Computed values

AsGa, pair made of Zn replacing Ga and interstitial H, charge 0, atom: As with 1 H at 1.52 Å and 3 Ga at 2.46 Å, 1.5 Å from the defect
functional: HSE06 ΔSCF on r2SCAN geometries
remark: such values missed their lab check; one k-point can split like atoms by about 0.3 eV
As 3d core-level shift (CLS) referenced to the ideal bulk crystal: 0.58 eV